compound & case & method & remark & result \\
\hline
oxygen vacancy (V_O) in amorphous indium gallium zinc oxide with In:Ga:Zn = 2:1:1 & mean over samples & HSE06 + transition-state theory with r2SCAN prefactors & a learned potential made the glass; not checked against measurements & activation energy of diffusion for the defect in the +2 charge state, 100–400 °C 1.28 eV \\
H_i in a-In-Ga-Zn-O (In:Ga:Zn = 1:3:6) & 154-atom sample no. 3 & r2SCAN + transition-state theory & a learned potential made the glass; the activation energy is too high, to judge by measurements & activation energy of diffusion for the defect in the +1 charge state, 100–400 °C 1.08 eV; log10 of the frequency factor D$_0$ for diffusion in cm²/s, charge +1, 100–400 °C -2.2 \\
H_i in a-In-Ga-Zn-O (In:Ga:Zn = 3:2:1) & 174-atom sample no. 2 & r2SCAN + transition-state theory & a learned potential made the glass; the activation energy is too high, to judge by measurements & activation energy of diffusion for the defect in the +1 charge state, 100–400 °C 1.03 eV; log10 of the frequency factor D$_0$ for diffusion in cm²/s, charge +1, 100–400 °C -1.9 \\
oxygen vacancy (V_O) in amorphous indium gallium zinc oxide with In:Ga:Zn = 4:1:1 & 174-atom sample no. 6 & DD-PBE0 + transition-state theory with r2SCAN prefactors & a learned potential made the glass; not checked against measurements & activation energy of diffusion for the defect in the +2 charge state, 100–400 °C 0.98 eV; log10 of the frequency factor D$_0$ for diffusion in cm²/s, charge +2, 100–400 °C -1.3 \\
amorphous InGaZnO$_4$ with an O vacancy, quenched at a rate of 3 K/ps & 168-atom sample no. 8 & HISS + transition-state theory with r2SCAN prefactors & a learned potential made the glass; not checked against measurements; corrected for the glass's own relaxation & activation energy of diffusion for the defect in the +2 charge state, 100–400 °C 1.71 eV; log10 of the frequency factor D$_0$ for diffusion in cm²/s, charge +2, 100–400 °C -0.3 \\
O vacancy in amorphous In–Zn–O with a cation ratio In:Zn of 1:1 & 162-atom sample no. 2 & r2SCAN + transition-state theory & a learned potential made the glass; not checked against measurements & activation energy of diffusion for the defect in the +2 charge state, 100–400 °C 1.31 eV; log10 of the frequency factor D$_0$ for diffusion in cm²/s, charge +2, 100–400 °C -2.6 \\
H_i in a-In-Ga-Zn-O (In:Ga:Zn = 1:2:1) & 171-atom sample no. 2 & HSE06 (relaxed in HSE06) + transition-state theory with r2SCAN prefactors & a learned potential made the glass; the activation energy is too high, to judge by measurements & activation energy of diffusion for the defect in the +1 charge state, 100–400 °C 1.36 eV; log10 of the frequency factor D$_0$ for diffusion in cm²/s, charge +1, 100–400 °C -1.6 \\
an O vacancy in amorphous In-Zn oxide (In:Zn = 1:3) & mean over samples & DD-PBE0 + transition-state theory with r2SCAN prefactors & a learned potential made the glass; not checked against measurements & activation energy of diffusion for the defect in the +2 charge state, 100–400 °C 1.27 eV \\
O vacancy in amorphous In–Ga–O with a cation ratio In:Ga of 3:1 & 180-atom sample no. 7 & HISS + transition-state theory with r2SCAN prefactors & a learned potential made the glass; not checked against measurements & activation energy of diffusion for the defect in the +2 charge state, 100–400 °C 1.61 eV; log10 of the frequency factor D$_0$ for diffusion in cm²/s, charge +2, 100–400 °C -2.7 \\
H_i in a-In-Ga-Zn-O (In:Ga:Zn = 2:3:1) & 174-atom sample no. 8 & HSE06 (relaxed in HSE06) + transition-state theory with r2SCAN prefactors & a learned potential made the glass; the activation energy is too high, to judge by measurements & activation energy of diffusion for the defect in the +1 charge state, 100–400 °C 1.32 eV; log10 of the frequency factor D$_0$ for diffusion in cm²/s, charge +1, 100–400 °C -1.3 \\
H_i in a-In-Ga-Zn-O (In:Ga:Zn = 3:1:1) & 168-atom sample no. 1 & DD-PBE0 + transition-state theory with r2SCAN prefactors & a learned potential made the glass; the activation energy is too high, to judge by measurements & activation energy of diffusion for the defect in the +1 charge state, 100–400 °C 1.24 eV; log10 of the frequency factor D$_0$ for diffusion in cm²/s, charge +1, 100–400 °C -1.4 \\
H_i defect in amorphous Ga-Zn oxide, cation ratio Ga:Zn = 2:1 & 168-atom sample no. 4 & HSE06 + transition-state theory with r2SCAN prefactors & a learned potential made the glass; the activation energy is too high, to judge by measurements & activation energy of diffusion for the defect in the +1 charge state, 100–400 °C 1.43 eV; log10 of the frequency factor D$_0$ for diffusion in cm²/s, charge +1, 100–400 °C -0.3 \\
H_i in a-In-Ga-Zn-O (In:Ga:Zn = 1:1:4) & 156-atom sample no. 6 & DD-PBE0 + transition-state theory with r2SCAN prefactors & a learned potential made the glass; the activation energy is too high, to judge by measurements & activation energy of diffusion for the defect in the +1 charge state, 100–400 °C 1.23 eV; log10 of the frequency factor D$_0$ for diffusion in cm²/s, charge +1, 100–400 °C -0.8 \\
H_i in a-In-Ga-Zn-O (In:Ga:Zn = 2:2:1) & 168-atom sample no. 4 & HSE06 + transition-state theory with r2SCAN prefactors & a learned potential made the glass; the activation energy is too high, to judge by measurements & activation energy of diffusion for the defect in the +1 charge state, 100–400 °C 1.20 eV; log10 of the frequency factor D$_0$ for diffusion in cm²/s, charge +1, 100–400 °C -2.3 \\
an O vacancy in amorphous In-Ga-Zn oxide (In:Ga:Zn = 10:1:1) & 177-atom sample no. 5 & HSE06 (relaxed in HSE06) + transition-state theory with r2SCAN prefactors & a learned potential made the glass; not checked against measurements & activation energy of diffusion for the defect in the +2 charge state, 100–400 °C 1.28 eV; log10 of the frequency factor D$_0$ for diffusion in cm²/s, charge +2, 100–400 °C -2.8 \\
H_i defect in amorphous In-Zn oxide, cation ratio In:Zn = 2:1 & 168-atom sample no. 1 & HSE06 + transition-state theory with r2SCAN prefactors & a learned potential made the glass; the activation energy is too high, to judge by measurements & activation energy of diffusion for the defect in the +1 charge state, 100–400 °C 1.30 eV; log10 of the frequency factor D$_0$ for diffusion in cm²/s, charge +1, 100–400 °C -0.4 \\